Simulation summary

| Compound | Space group | Functional | Remark | Energy relative to the composition-weighted average of Ba2Ga3Si and Ba2In3Si in their P-6m2 forms [meV per atom] |
|---|---|---|---|---|
| Ba4In5GaSi2 | Imm2 | HSE06 hybrid DFT | doubtful: the cell and its end members may not have kept one structure | -7.902 |